First-principles data

PBEsol ΔSCF on r²SCAN+rVV10 geometries predicts that a Si atom (bonded to 2 H and 2 N, and to 3 Ru of the surface) of intact adsorbed SiH2(NEt2)2 on Ru(0001) with 1 ML of H in fcc sites (coverage 0.63 × 10¹⁴ cm⁻²) (remark: not checked against measurements; at best metastable, as a reacted form is lower) has a core-level Si 2p3/2 binding-energy shift (relative to Si bonded to 2 H and 2 N in gaseous SiH2(NEt2)2, after adding the adsorbate-free surface's work function) of -0.43 eV.
r2SCAN predicts that an O atom (bonded to 2 Ga and 1 Zn; to 3 Ga without the defect; 2.92 Å from the defect) at an O vacancy (charge 0; the missing O was bonded to 2 Ga and 1 Zn; nearest metals Ga at 1.3 Å, Zn at 1.8 Å, Ga at 2.4 Å, Ga at 2.9 Å and Zn at 3.5 Å) in amorphous Ga-Zn oxide (Ga:Zn = 5:1) (remark: not checked against measurements; a learned potential made the glass; with the core hole its sign may differ) has an initial-state O 1s binding energy relative to the average for oxygen in the defect-free film of -0.07 eV and an O 1s binding energy shift in the initial-state approximation, relative to the same atom without the defect of -0.28 eV.
PBEsol predicts that interstitial Co in HfSiO4 (I41/amd) (in the lowest form on its migration path) (remark: a rival form or path lies close; not checked against measurements) has a relaxation volume of the defect with charge 0 of 6.3 Å3.
r²SCAN+rVV10//rev-vdW-DF2 predicts that HfCp2(NH)Cl2 adsorbed on Hf/N-terminated HfN(100) (remark: the same calculation in rev-vdW-DF2 missed its lab check) has an E_f [Hf(s)/CH₄(g)/HCl(g)/NH₃(g)/H₂(g) references] of 3.85 eV.
PBEsol on r²SCAN geometries gives substitutional Ge on the Ir site in amorphous Ir₄₅Ta₅₅ (arithmetic mean over sites) (remark: not checked against measurements; a learned potential made the glass; only 2 sites gave a value) an E_sub (vs. bulk Ge and bulk Ir) of 0.56 eV.
harmonic transition-state theory on RPBE//rev-vdW-DF2 gives the reaction Co(acac)3* → Co(CH3C(O)CHC(CH2)O)(acac)2* + H* on Si-terminated CoSi2(111) precovered with 2.0 acac per nm² (1.49 nm² cell, acac: acetylacetonate) (remark: may be too fast, as any rise to the separated fragments isn't counted) a log10(sr) at 300 °C, with sr the reactive sticking coefficient without blocking by the layer of -28.9.
DD-PBE0 on HSE06 geometries gives Ge on C's site next to a vacancy of C in C (Fd-3m) (charge 0, spin 1, about D3d symmetry) (remark: such values missed their lab check; not corrected for spin contamination) a ZFS parameter D (spin-spin only) of 1092 MHz and a magnitude of the zero-field splitting parameter E (spin-spin contribution only) of 0.00 MHz.
r²SCAN ΔSCF on r²SCAN+rVV10 geometries predicts that a surface O atom (bonded to 2 Hf, and to P of the adsorbate; 0.1 Å above the adsorbate-free surface's top heavy atom) beside reacted PCl3 (split into Cl2P (on Hf and O) and Cl (on Hf)) on bare (1̄11) surface of monoclinic HfO₂ (coverage 0.76 × 10¹⁴ cm⁻²) (remark: its lab check passed, but had no case like this; other products may be lower) has an EB(O 1s) (adsorbate-free surface E_vac = 0, calibrated to one experimental line) of 537.57 eV, a binding energy offset of the oxygen 1s photoemission peak from the substrate's own peak of 2.08 eV, an O 1s CLS in the initial-state approximation, relative to the substrate peak of 1.48 eV and a relaxation contribution to the O 1s chemical shift with respect to the substrate peak of 0.60 eV.
r²SCAN+rVV10 predicts that magnesium cluster containing 4 atoms, supported on iridium(111) (lowest-energy structure found, unreacted with the surface) (remark: this method missed its lab check) has a per-atom dissociation energy of the supported cluster into isolated adatoms of -0.13 eV, an E_detach (one atom to an isolated adatom) of -0.28 eV, an energy per atom above the bulk-metal reference of -1.05 eV, an energy released per atom on forming the adsorbed cluster from free gas-phase atoms (positive if exothermic) of 2.86 eV and an energy cost of dividing into two surface-bound clusters with 2 and 2 atoms of -0.14 eV.
G0W0@ωB97X-D3(BJ)//ωB97X-D3(BJ) gives gaseous CHF2 (name: difluoromethyl radical) (remark: not checked against measurements) an IE of occupied level 13, numbered from the top with degenerate levels merged of 40.2 eV.
r2SCAN gives one additional F atom incorporated in an amorphous TaC matrix (lowest-energy site, averaged over cells) (remark: a most stable site has a host atom moved to another place, and a lower one may have been missed; a learned potential made the glass) a first-neighbour distance of F of 2.13 angstrom and a CN of F of 3.
r2SCAN predicts that an O atom (bonded to 3 In; 3.77 Å from the defect) at interstitial H (charge -1; as a hydroxyl; nearest metals In at 2.4 Å, In at 2.7 Å, In at 2.8 Å, Ga at 2.9 Å and In at 3.4 Å) in amorphous mixed oxide of indium, gallium and zinc in the atomic proportions 10:1:1 (remark: not checked against measurements; a learned potential made the glass; the structure isn't a minimum in HSE06; it may ionize in a larger cell; metals trap two of the electrons, and in HSE06 such forms are almost never as stable as charge +1; includes a lasting rearrangement of the glass; without the cell's charged background, about 0.2 eV higher per unit of positive charge; with the core hole its sign may differ) has an initial-state O 1s binding energy relative to the average for oxygen in the defect-free film of -0.42 eV and an O 1s binding energy shift in the initial-state approximation, relative to the same atom without the defect of -0.10 eV.